Computed values

Compound	Symmetry	System	Method	Remark	Ionization energy (IE) calculated with a semilocal XC functional [eV]	Depth of the conduction band minimum below the vacuum level in semilocal DFT [eV]
lithium copper selenide (LiCuSe2)	#14	(001) slab	r²SCAN+rVV10	-	4.45	3.83
BiScO4	P2/c	(101) surface	r²SCAN+D3	about 1.3 eV less on a face of like energy	7.09	5.47
Cu2CdSnTe3S (110) surface	#8	-	r²SCAN+rVV10	-	4.82	4.49
ZnAl2O4 spinel (100) surface	#227	-	r²SCAN+rVV10	-	6.56	1.79